Computed values

Q: What does LAK on r2SCAN geometries give for a Zn atom (neighbours O at 1.98, 2.06, 2.08 and 2.32 Å; H at 1.71 Å; nearest metal Zn at 2.82 Å; 1.71 Å from the defect) at interstitial H (charge -1; as H on metal; nearest metals Zn at 1.7 Å, Zn at 1.8 Å, In at 2.7 Å, Zn at 2.7 Å and Zn at 2.9 Å) in indium zinc oxide (amorphous, 1 In per 3 Zn) (remark: such values missed their lab check; a learned potential made the glass; usually not the lowest form at this charge)?
A: The nuclear quadrupole coupling constant C_Q of ⁶⁷Zn is -21.8 MHz and the EFG tensor asymmetry is 0.74.

Q: What does LAK on r2SCAN geometries give for a Zn atom (bonded to 4 O at 1.91 to 2.05 Å) in a-InGaZnO$_4$ obtained at a quenching rate of 270 K ps⁻¹ (defect-free, melt-quenched sample 3) (remark: such values missed their lab check; a learned potential made the glass; the sign means little, as η is near 1)?
A: The nuclear quadrupole coupling constant C_Q of ⁶⁷Zn is 10.2 MHz.

Q: What does HSE06 on r2SCAN geometries give for a Zn atom (bonded to 4 O; 2.39 Å from the defect) at interstitial H (charge +1; as a hydroxyl; nearest metals Zn at 2.4 Å, Ga at 2.5 Å, Zn at 2.6 Å, Zn at 2.8 Å and Zn at 2.9 Å) in amorphous In-Ga-Zn oxide (In:Ga:Zn = 1:3:6) (remark: such values missed their lab check; a learned potential made the glass)?
A: The nuclear quadrupole coupling constant C_Q of ⁶⁷Zn is 30.8 MHz.

Task: estimate the HSE06 on r2SCAN geometries result for a Zn atom (bonded to 3 O; 1.51 Å from the defect) at an O vacancy (charge 0; the missing O was bonded to 1 In, 1 Ga and 1 Zn; nearest metals Zn at 1.5 Å, Ga at 1.6 Å, In at 2.5 Å, Ga at 3.1 Å and Ga at 3.1 Å) in amorphous InGaZnO_x (In/Ga/Zn molar ratio 1/3/2) (remark: such values missed their lab check; a learned potential made the glass; the sign means little, as η is near 1).
Answer: nuclear quadrupole coupling constant C_Q of ⁶⁷Zn -21.8 MHz